Calculated properties

Cu2VSe2S2 (Cmm2) was studied in MS0 (remark: doubtful: it includes the strain energy of another functional's geometry), where its ΔE_mix vs. P-42m Cu2VS4 and P-42m Cu2VSe4 equals -1.827 meV atom⁻¹. Within r2SCAN, Zn substituting for Mg in MgHg2Te3 (Imm2) (1 in 5) is found to have a cell parameter a of 4.619 angstrom, a unit cell dimension b of 13.81 angstrom, a cell parameter along the c axis of 6.489 angstrom, a mean dopant–neighbour distance over the 4 closest atoms of 2.667 angstrom and a relative change in volume per atom of -1.145 %. A neutral Pd vacancy in Ca2Pt3PdAl4 (P-4m2) (40-atom cell, from the pure elements) was studied in PBEsol, where its ΔEf equals 1.2 eV. Within WC, hafnium at the titanium position (HfTi) (next to 7 Al and 7 Ti) in Ti3Al2 (R-3m) (1 in every 21 substituted) is found to have a density of states within about 0.4 eV of the Fermi energy of 0.926 states/eV per atom, a DOS spin polarization near EF of -0.90 %, a total magnetization of the cell of 7.365 μB and a largest local magnetic moment (spin contribution) of 0.529 μB. Vanadium at the hafnium position in HfCl2Br2 (P2/c) (1 in every 6 substituted) was studied in r2SCAN+rVV10 (remark: doubtful: it includes the strain energy of another functional's geometry), where its substitution energy E_sub equals 3.4 eV. Within PBEsol, Mg2SiGeO6 (C2/m) is found to have a volume per atom of 9 Å^3/atom. Rb3BAs2 (110) (C2/c) (6.5 Å slab) was studied in PBEsol+D3 (remark: doubtful: it includes the strain energy of another functional's geometry), where its surface energy per unit area equals 0.3 J/m2. Within r2SCAN, KP (100) (P2_12_12_1) (9.0 Å slab) is found to have a surface energy per unit area of 0.4 J/m2. Within MS1, ordered Ba0.5Ca0.5AuAs (11-20) (P-3m1) (4.5 Å slab) is found to have an ionization energy of 3.6 eV. Within HSE06+D3, an ultrathin sheet of ordered SnSe1.5Te0.5 (Pm) (2-layer-thick film) is found to have a nearest-neighbor distance averaged over all atoms of 2.734 angstrom, a thickness excluding van der Waals radii of 9.818 angstrom and an average spacing between neighboring layers of 6.473 angstrom. Within PBEsol, gallium at the mercury position (GaHg) in RbHg2F5 (Immm) (1 in every 10 substituted) is found to have a computed largest gap near EF of 1.467 eV and a computed E_LUMO − E_HOMO of 0.000 eV. Ag2GeS2Se (100) (Cmc2_1) (17.7 Å slab) was studied in HSE06, where its nearest-neighbor distance averaged over all atoms equals 2.329 angstrom, its geometric slab thickness excluding atomic radii equals 15.86 angstrom and its minimum distance between any two atoms equals 2.179 angstrom. Within r2SCAN, Co6Ga4SnGe3 (C2) is found to have a formation energy per atom of 0.0 eV/atom. Within HSE06, AuAsTe (010) (Cm) (8.0 Å slab) (remark: doubtful: it includes the strain energy of another functional's geometry) is found to have a surface energy per unit area of 0.6 J/m2. NbW (010) (Amm2) (11.2 Å slab) was studied in HSE06, where its computed E_gap equals 0.0 eV. Pd4AgSn (C2/m) was studied in MS-PBEl (remark: doubtful: it includes the strain energy of another functional's geometry), where its formation energy per atom equals -0.3 eV/atom. The (100) surface of PtNi2 (C2/m) (3.9 Å film) was studied in HSE06, where its density of states within about 0.2 eV of the Fermi energy equals 0.262 states/eV per atom, its DOS spin polarization near EF equals -9.36 % and its largest local magnetic moment (spin contribution) equals 1.290 μB. Within TASK, Mg2AgGaSe2S2 (Fmm2) is found to have a median of the optical transition energies of 7.943 eV. Within PBEsol+DMFT, BaFeN3 (010) (C2/m) (6.6 Å slab) is found to have a maximum long-time d-shell magnetic moment in the paramagnetic phase of 1.584 μB, a largest instantaneous d-shell magnetic moment of 2.292 μB and a ratio of the quasiparticle effective mass to the band mass of 3.094. The (110) surface of Nb2W2Mo (Fmm2) (9.1 Å film) was studied in rev-vdW-DF2, where its vacuum work function equals 4.3 eV. Within HSE06, orthorhombic VIr (remark: doubtful: it includes the strain energy of another functional's geometry) is found to have a formation energy per atom of -0.7 eV/atom. The (110) surface of Ru2CoCuAl4 (P4mm) (6.3 Å film) was studied in HISS (remark: doubtful: it includes the strain energy of another functional's geometry), where its surface energy per unit area equals 2.1 J/m2. An ultrathin sheet of PtSnMoS6 (P312) (1 layer thick) was studied in LDA, where its E_vac − E_CBM equals 5.6 eV. Nb2Ru2CN (Imma) was studied in r2SCAN+SOC (remark: doubtful), where its ΔE_mix vs. P4/nmm NbRuN and P4/nmm NbRuC equals 0.216 meV atom⁻¹.